Calculated properties

According to r²SCAN, Zn at the Cu(111)/Al-terminated wurtzite AlN(0001) coincidence interface (substituting on the most open Cu site, one solute atom per 0.72 nm², matched at 13:9 surface cells, rotated by 13.9°, AlN strained by -2.2% and -2.2%) (remark: not checked against measurements; an idealized interface, with no sites tried inside the AlN) has a segregation energy from a substitutional site in bulk Cu (negative if bound) of 0.02 eV.
At the RPBE level, the Ni dopant in an asymmetrical Σ9 [11̄0] (111)/(1̄1̄5) tilt grain boundary of FCC Cu (one solute atom per 1.00 nm²) (remark: the same calculation in r2SCAN missed its lab check) shows a segregation energy from a substitutional site in bulk Cu (negative if bound) (most stable site) of -0.01 eV.
At the GGA-PBEsol level, Rh at the coincidence interface of Cu(111) with β-Si3N4(0001) (one solute atom per 0.50 nm², matched at 9:1 surface cells, rotated by 0°, Si3N4 strained by -0.3% and -0.3%) (remark: not checked against measurements; an idealized interface, with no sites tried inside the Si3N4) shows a segregation energy from a substitutional site in bulk Cu (negative if bound) (most stable site) of -0.30 eV.
At the r²SCAN level, interfacial Au in the Cu(111)/SiO₂(0001) coincidence interface (crystalline SiO₂, α-quartz structure, O-terminated) (substituting on the most open Cu site, one solute atom per 0.66 nm², matched at 4:1 surface cells, rotated by 0°, SiO2 strained by 2.8% and 2.8%) (remark: not checked against measurements; an idealized interface, with no sites tried inside the SiO2) shows a segregation energy from a substitutional site in bulk Cu (negative if bound) of 1.18 eV.
According to r²SCAN, aluminum at the coincidence-lattice interface between the (111) face of Cu and the (110) face of W (substituting on the most open Cu site, one solute atom per 1.11 nm², matched at 10:8 surface cells, rotated by 5.3°, W strained by -0.3% and -2.3%) (remark: not checked against measurements; an idealized interface, with no sites tried inside the W) has a segregation energy from a substitutional site in bulk Cu (negative if bound) of -0.15 eV.
According to GGA-PBEsol, Sc at the Cu/TiN coincidence phase boundary with (111) planes facing each other and N-terminated TiN (one solute atom per 0.66 nm², matched at 4:3 surface cells, rotated by 30°, TiN strained by -2.4% and -2.4%) (remark: not checked against measurements; an idealized interface, with no sites tried inside the TiN; the two sides sheared, so it depends on the coverage) has a segregation energy from a substitutional site in bulk Cu (negative if bound) (most stable site) of -2.48 eV.
According to r²SCAN, niobium at the coincidence interface joining Cu(111) to bcc Ta(110) (substituting on the most open Cu site, one solute atom per 0.78 nm², matched at 14:10 surface cells, rotated by 10.2°, Ta strained by 3.1% and -2.7%) (remark: not checked against measurements; an idealized interface, with no sites tried inside the Ta) has a segregation energy from a substitutional site in bulk Cu (negative if bound) of -0.78 eV.
According to r²SCAN, tellurium at the coincidence-lattice interface between the (111) face of Cu and the (0001) face of Ru (substituting for Cu 3.2 Å from the interface plane, one solute atom per 0.72 nm², matched at 13:12 surface cells, rotated by 16.1°, Ru strained by -2.7% and -2.7%) (remark: not checked against measurements; an idealized interface, with no sites tried inside the Ru) has a segregation energy from a substitutional site in bulk Cu (negative if bound) of -0.05 eV.
At the r²SCAN level, Ta at the coincidence interface of Cu(111) with Ta-terminated trigonal Ta2N(0001) (substituting on the most open Cu site, one solute atom per 0.72 nm², matched at 13:9 surface cells, rotated by 13.9°, Ta2N strained by -1.2% and -1.2%) (remark: not checked against measurements; an idealized interface, with no sites tried inside the Ta2N) shows a segregation energy from a substitutional site in bulk Cu (negative if bound) of -0.71 eV.
At the r²SCAN level, interfacial Bi in the Cu(111)/TaN(111) coincidence cell (rocksalt TaN terminated by Ta) (one solute atom per 0.72 nm², matched at 13:9 surface cells, rotated by 13.9°, TaN strained by -2.3% and -2.3%) (remark: not checked against measurements; an idealized interface, with no sites tried inside the TaN; the partner has distorted) shows a segregation energy from a substitutional site in bulk Cu (negative if bound) (most stable site) of -0.38 eV.